{"formula": "MgTi2C", "sg": "P63/mmc", "case": "(11-20) surface, film 7.7 angstroms in thickness", "xc": "DFT-HSE06", "vacuum work function [eV]": 3.52}
{"formula": "Mg3PtAu2", "sg": "P4/mmm", "case": "(101) surface, film 6.0 angstroms in thickness", "xc": "r2SCAN+SOC", "vacuum work function [eV]": 3.87}
{"formula": "Sr3CaFe4O12", "sg": "Amm2", "case": "neutral Sr-site vacancy (VSr) (site 1 of 3), 40-atom simulation cell", "xc": "r2SCAN+rVV10", "density of states within about 0.4 eV of the Fermi energy [states/eV per atom]": 0.205, "spin polarization near EF [%]": -6.36, "largest local spin magnetic moment μ_spin [μB]": 3.186}
{"formula": "AuAlS2", "sg": "P42/m", "case": "(101) surface, 4.2 Å film", "xc": "DFT-PBEsol", "ionization energy [eV]": 5.67}
{"formula": "In2AlBSb4", "sg": "Cm", "case": "(010) surface, film 4.3 angstroms in thickness", "xc": "DFT-HSE06", "remark": "doubtful: it includes the strain energy of another functional's geometry", "surface energy σ [J/m^2]": 0.31}
{"formula": "Y2MnAsO8", "sg": "I-4m2", "case": "neutral O vacancy (next to 1 Mn), 36-atom cell", "xc": "r2SCAN-L", "total magnetic moment per cell [μB]": 8, "largest local spin magnetic moment μ_spin [μB]": 3.318}
{"formula": "Na2ScSbSeS3", "sg": "Pm", "xc": "PET-OMat-S+D3(BJ) (machine-learned potential)", "aggregate shear-wave velocity VS [km/s]": 2.926, "θD from the mean sound velocity [K]": 347.3}
{"formula": "Hg2Zn3Te5", "sg": "Cm", "case": "(010) surface, film 4.4 angstroms in thickness", "xc": "DFT-HSE06", "surface energy σ [J/m^2]": 0.15}
{"formula": "wurtzite ZnSe", "case": "Si on the Zn site (SiZn), on 1 of 18 sublattice sites", "xc": "DFT (LDA)", "remark": "doubtful: it includes the strain energy of another functional's geometry", "ΔE_sub [eV]": 2.62}
{"formula": "CdZnO2", "sg": "P-4m2", "case": "Al on the Zn site (AlZn), on 1 of 8 sublattice sites", "xc": "BEEF-vdW", "computed energy gap between occupied and unoccupied states [eV]": 0.000}
{"formula": "Mg3Cd2ZnSe6", "sg": "P3m1", "case": "neutral Mg-site vacancy (VMg) (site 1 of 3), 48-atom simulation cell", "xc": "DFT-HSE06", "computed maximum gap around the Fermi energy [eV]": 1.717, "computed energy gap between occupied and unoccupied states [eV]": 0.116, "total magnetic moment per cell [μB]": 2, "largest local spin magnetic moment μ_spin [μB]": 0.343}
{"formula": "Ga6NP2As3", "sg": "C2", "case": "neutral As antisite on the P site (AsP) (site 2 of 2), 36-atom simulation cell", "xc": "DFT-PBEsol", "mean radial displacement of the defect's first coordination shell (positive outward) [Å]": 0.059, "maximum displacement of a host atom from its unrelaxed position [Å]": 0.063}
{"formula": "NbV4In", "sg": "F-43m", "xc": "DFT (LDA)", "density of states within about 0.4 eV of the Fermi energy [states/eV per atom]": 1.265}
{"formula": "Na2TeF6", "sg": "P312", "xc": "DFT (LDA)", "remark": "doubtful", "harmonic mean of the directional hole effective masses [mₑ]": 2.412}
{"formula": "B2 RhAl", "sg": "Pm-3m", "xc": "DFT-PBEsol", "density of states within about 0.4 eV of the Fermi energy [states/eV per atom]": 0.331}
{"formula": "Hg4Mg6S2TeSe7", "sg": "Pm", "xc": "DFT-r2SCAN", "ΔHf [eV per atom]": -0.96}
{"formula": "NaGdCoWO6", "sg": "P21", "case": "Cu on the Co site (CuCo), on 1 of 4 sublattice sites", "xc": "DFT-r2SCAN", "remark": "doubtful: the cell isn't fully relaxed", "density of states within about 0.4 eV of the Fermi energy [states/eV per atom]": 0.134, "spin polarization near EF [%]": -98.95, "total magnetic moment per cell [μB]": 38, "largest local spin magnetic moment μ_spin [μB]": 6.925}
{"formula": "Cu2CoGeS4", "sg": "I-42m", "case": "Al on the Ge site (AlGe), on 1 of 4 sublattice sites", "xc": "DFT-r2SCAN", "remark": "not the ground state; doubtful: the moment doesn't fit the electron count, so bands are partly filled on this k-mesh", "total magnetic moment per cell [μB]": 11.89, "largest local spin magnetic moment μ_spin [μB]": 2.333}
{"formula": "TiAgCuAl9", "sg": "P4mm", "case": "neutral Al-site vacancy (VAl) (next to 8 Al, 2 Cu and 2 Ti), 24-atom cell, μi = μi(pure element)", "xc": "DFT (LDA)", "remark": "doubtful: it includes the strain energy of another functional's geometry", "E_f [eV]": 1.35}
{"formula": "Nb4GeC2Sb", "sg": "P-6m2", "case": "(11-20) surface, film 8.2 angstroms in thickness", "xc": "r2SCAN+SOC", "remark": "doubtful: it includes the strain energy of another functional's geometry", "surface energy σ [J/m^2]": 2.12}
{"formula": "Ta5Si3", "sg": "Fmmm", "case": "Zn on the Si site (ZnSi) (9-fold site), on 1 of 12 sublattice sites", "xc": "DFT-r2SCAN", "density of states within about 0.4 eV of the Fermi energy [states/eV per atom]": 0.281}
{"formula": "alpha-cristobalite BeF2", "case": "(001) surface, film 6.6 angstroms in thickness", "xc": "SevenNet-l3i5+D3(BJ) (machine-learned potential)", "surface energy σ [J/m^2]": 0.85}
{"formula": "AgBrCl", "case": "neutral Cl-site vacancy (VCl) in a sheet, 36-atom cell, μi = μi(pure element)", "xc": "DFT-PBEsol", "E_f [eV]": 0.82}
{"formula": "BaAl2S4", "sg": "P4/nbm", "case": "neutral Al-site vacancy (VAl) (site 1 of 2), 28-atom simulation cell", "xc": "DFT (LDA)", "total magnetic moment per cell [μB]": 1, "largest local spin magnetic moment μ_spin [μB]": 0.231}
{"formula": "WO3", "sg": "P-421m", "case": "Al on the W site (AlW), on 1 of 8 sublattice sites", "xc": "DFT-PBEsol", "total magnetic moment per cell [μB]": 2.997, "largest local spin magnetic moment μ_spin [μB]": 0.886}
{"formula": "BaRu2As2", "case": "(101) film, about 8 Å thick (on the ordered crystal's own axes)", "xc": "BLYP", "vacuum work function [eV]": 3.89}
{"formula": "RuGa2Al6", "sg": "P31m", "case": "neutral Ga-site vacancy (VGa), 27-atom cell, μi = μi(pure element)", "xc": "DFT-r2SCAN", "E_f [eV]": 1.32}
{"formula": "Y5AgZn2", "sg": "Fmmm", "case": "neutral Y-site vacancy (VY) (15-fold site), 32-atom simulation cell", "xc": "DFT-PBEsol", "density of states within about 0.4 eV of the Fermi energy [states/eV per atom]": 1.184}
{"formula": "CaSn2Te3", "sg": "P-3m1", "case": "(11-20) surface, film 4.5 angstroms in thickness", "xc": "DFT-PBEsol", "ionization energy [eV]": 4.91}
{"formula": "CaRuIrSi2", "sg": "I-4m2", "case": "(100) surface, 8.2 Å film", "xc": "HSE12s", "vacuum work function [eV]": 4.27}
{"formula": "Pb5S4Te", "sg": "Immm", "xc": "DFT-PBEsol", "Hill-averaged shear modulus GH [GPa]": 24.32, "E_VRH [GPa]": 63.62, "VRH Poisson's ratio": 0.308, "aggregate compressional wave velocity VP [km/s]": 3.336, "aggregate shear-wave velocity VS [km/s]": 1.758, "θD from the mean sound velocity [K]": 194.4}
{"formula": "W3MoS4Te4", "case": "Se on the S site (SeS) (site 2 of 2) in a sheet, on 1 of 12 sublattice sites", "xc": "DFT-HSE06", "ionization energy [eV]": 5.40}